According to DFT-PBEsol, ZnMgCdS3 (Cc) has a formation energy from the elements of -0.96 eV atom⁻¹.
According to DFT (r2SCAN), PtMo3Nb4 (Pmmm) has a formation energy from the elements of -0.25 eV atom⁻¹.